Calculated properties

We ran PBEsol ΔSCF on r2SCAN+rVV10 geometries on a C atom (bonded to 3 H and N; one of 8 alike) of intact adsorbed Sn(NMe2)4 on bare (111)-oriented iridium surface (coverage 0.98 × 10¹⁴ cm⁻²) (remark: not checked against measurements; partly dissociated, with a bond stretched by over 18%; at best metastable, as a reacted form is lower; a charge-transfer final state, so the main line may lie higher) and found that its C 1s BE shift vs. C bonded to 3 H and N in Sn(NMe2)4(g) (WF of adsorbate-free surface added) is -0.25 eV.

We ran PBEsol ΔSCF on r2SCAN+rVV10 geometries on an F atom (bonded to B; one of 2 alike) of intact adsorbed BF3 on bare α-Al2O3(0001) (coverage 0.73 per nm²) (remark: not checked against measurements; partly dissociated, with a bond stretched by over 18%) and found that its F 1s binding energy shift relative to F bonded to B in gas-phase BF3 is -3.45 eV.

When an In atom (bonded to 6 O; 3.98 Å from the defect) at an O vacancy holding one H (charge +1; as H on metal; the missing O was bonded to 3 In and 1 Ga; nearest metals In at 2.1 Å, Ga at 2.1 Å, In at 2.4 Å, In at 2.6 Å and In at 3.3 Å) in non-crystalline In-Ga oxide of metal composition In:Ga = 2:1 is calculated with HSE06 on r2SCAN geometries (remark: such values missed their lab check, which had only other elements; a learned potential made the glass), the ¹¹⁵In C_Q is -84 MHz.

We ran r2SCAN+rVV10 on SiMe3(OEt) adsorbed on amorphous SiO2 with 4.1 OH per nm² (molecular adsorbate, areal density 0.69 nm⁻²) (remark: one small patch, and a learned potential made the glass; the surface is metastable, as it has a lower form) and found that its deformation energy of the surface is 0.10 eV, its distortion energy of the adsorbate, E_dist,ads is 0.09 eV, its adsorbate-surface interaction energy E_int at the adsorbed geometry is -1.20 eV and its nonlocal vdW term of the adsorption energy is -0.46 eV.

When cleavage of hydrogen from surface-bound CH3CH2C, with CH3CHC and H both staying adsorbed, on Al3Ti(110) terminated by aluminum is calculated with rev-vdW-DF2 (remark: not checked against measurements), the reaction energy with each species adsorbed separately is 0.27 eV.

We ran HSE06 (partly with r2SCAN force constants) + T-matrix and Boltzmann transport on a Ge_Si center in 4H-SiC (space group No. 186) (4H, hexagonal silicon site, neutral charge state, defect density 1e20 cm⁻³) (remark: the same calculation in r2SCAN missed its lab check) and found that its average mass-only phonon-defect scattering rate at 2 THz is 0.20 ns⁻¹, its average mass-only phonon-defect scattering rate at 3 THz is 1.3 ns⁻¹, its average mass-only phonon-defect scattering rate at 4 THz is 5.7 ns⁻¹, its average mass-only phonon-defect scattering rate at 6 THz is 100 ns⁻¹, its average mass-only phonon-defect scattering rate at 8 THz is 120 ns⁻¹ and its average mass-only phonon-defect scattering rate at 12 THz is 56 ns⁻¹.

We ran DD-PBE0 on HSE06 geometries on the C_O–N_O center in β-Ga2O3 (space group No. 12) (charge 0, spin 1/2, on the O site with 3 Ga at a mean 1.87 Å and the O site with 3 Ga at a mean 1.87 Å, about Cs symmetry, nucleus: Ga with 5 O at 1.95 to 2.21 Å and 1 C at 2.01 Å, 2.01 Å from the atom with the most spin) (remark: this charge is never the stable one) and found that its ⁶⁹Ga quadrupolar coupling constant CQ is -43.3 MHz and its net unpaired spin inside the atomic Voronoi polyhedron is -0.003 electrons.

When amorphous AlN with one added Ga atom (most stable site in each amorphous cell, cell-averaged) is calculated with r2SCAN+rVV10 on r2SCAN geometries (remark: not checked against measurements; a learned potential made the glass; charge or spin leaves the guest in some cells), the (+1/0) thermodynamic transition level above the valence band edge is 2.16 eV.

We ran ωB97M-V//PBE0-D3(BJ) on the gas-phase reaction Hf(NMe2)4(SMe2) → Hf(NMe2)4 + Me2S (remark: not checked against measurements) and found that its enthalpy of bond dissociation at 298 K is 41.4 kJ/mol, its ΔG_rxn at 298 K and 1 bar is -14 kJ/mol, its ΔG_rxn at 500 K and 1 bar is -51 kJ/mol and its ΔG_rxn at 700 K and 1 bar is -88 kJ/mol.

When a 4-layer stack of WSi2N4 in AbBcBbA BcCaCcB AbBcBbA BcCaCcB stacking (sites labeled bottom to top, uppercase for anions and lowercase for cations) is calculated with HSE06 on r2SCAN+rVV10 geometries (remark: not checked against measurements), the Ev(Γ) vs. top-surface vacuum level is -5.401 eV, the layer 1 contribution to the VBM (layers counted from the bottom) is 11 %, the layer 2 contribution to the VBM (layers counted from the bottom) is 10 %, the layer 3 contribution to the VBM (layers counted from the bottom) is 74 %, the layer 4 contribution to the VBM (layers counted from the bottom) is 5 % and the CBM energy at the K point referenced to the top-surface vacuum level is -2.827 eV.

When an O atom (bonded to 1 Ga and 2 Zn at 1.83 to 1.93 Å) in amorphous InGaZnO4 (defect-free, quenched sample 6) is calculated with r²SCAN (remark: such values missed their lab check; a learned potential made the glass), the oxygen-17 quadrupolar coupling C_Q is 2.75 MHz and the asymmetry parameter η of the electric field gradient tensor is 0.10.

We ran LC-ωPBE + transition-state theory with a kT/h prefactor on a Si dangling bond (backed by two O and one Si) near the interface of SiO2 on Si(111) (1.4 Å into the amorphous SiO2 from interface 1, total charge 0, reaction: Si• + H2 → Si-H + H) (remark: one path at one site in one model; the released atom ends up bonded, not free; an end point may not be fully relaxed; more than one step, with one saddle converged; the same calculation in HSE06 missed its lab check) and found that its common logarithm of the forward rate coefficient in s⁻¹, with zero-point correction, at 125 °C is 4.5 and its common logarithm of the forward rate coefficient in s⁻¹, with zero-point correction, at 400 °C is 8.1.